First-principles data

- reaction SF<sub>3</sub>Cl(g) + e⁻ → SF<sub>2</sub>Cl⁺(g) + F(g) + 2e⁻: PBE0-D3(BJ)//ωB97X-D3(BJ) (remark: not checked against measurements) 0 K thermochemical threshold energy 11.82 eV
- isolated neutral B–Se diatomic system, lowest state found, E(AB) − E(A) − E(B): scalar-relativistic MP2 (remark: not checked against measurements) interaction energy at a separation of 1.4 Å -1.713 eV, interaction energy at a separation of 1.5 Å -3.737 eV
- amorphous TiO<sub>2</sub> with 4.1 OH/nm², reaction O-H* + MoCl5 → O-MoCl4* + HCl at a full inhibitor layer of acetylacetone (enol) (bound by Hacac + OH* → C5H7O2* + H2O; 2.0 per nm²), surface cell area 1.46 nm², p = 10 Pa: transition-state theory on rev-vdW-DF2//r2SCAN+rVV10 (remark: not checked against measurements; one patch of a glass that a learned potential made; with estimated vibrations) log10(r<sub>net</sub> / s⁻¹) per site at 250 °C, competing reactions neglected 2.6, log10(r<sub>net</sub> / s⁻¹) per site at 400 °C, competing reactions neglected 1.8, log10(r<sub>net</sub> / s⁻¹) per site at 550 °C, competing reactions neglected 1.4
- bare W(110) slab, H2 adsorbed on a full inhibitor layer of aniline (bound by aniline → C6H6N* + ½ H2; 2.0 per nm²), A = 1.48 nm² per cell: optB88-vdW//r2SCAN+rVV10 (remark: r2SCAN+rVV10 missed its lab check on layers' densities and losses; includes a rearrangement of the surface; the adsorbed molecule has a nearly broken bond) adsorption energy of the intact molecule, negative when bound -0.19 eV
- gas-phase reaction TiCp(OiPr)3 → TiCp(OiPr)2 + OiPr: PBE0-D3(BJ) (remark: not checked against measurements) BDE_298 341.3 kJ/mol, ΔrS(298 K, 1 bar) 193 J/(mol K)
- gas-phase ion-pair formation e⁻ + IrCp(SMe2) → IrCp⁻ + Me2S⁺ + e⁻: ωB97M-V//ωB97X-D3(BJ) (remark: not checked against measurements; a ground state's spin is unsure) 0 K thermochemical threshold energy 9.49 eV
- InGaZnO<sub>4</sub> (amorphous, quench rate = 270 K/ps), Zn atom (bonded to 4 O at 1.91 to 1.99 Å), no defects, quench #2: r2SCAN with semicore states (remark: such values missed their lab check; a learned potential made the glass) ⁶⁷Zn C_Q 24.6 MHz
- Cl on the Ni site at the (111) twin boundary in MnP-type NiSi, solute coverage of 2.63 nm⁻²: LAK + Landauer transport (remark: the same calculation in r2SCAN missed its lab check on pure metals' clean boundaries; may not be converged) increase in resistance-area product over the clean boundary 0.41 fΩ m², area-normalized resistance 2.03 fΩ m², mean electron reflection probability 55.3 %, Landauer conductance per unit area 0.2716 ×10¹⁵ S/m²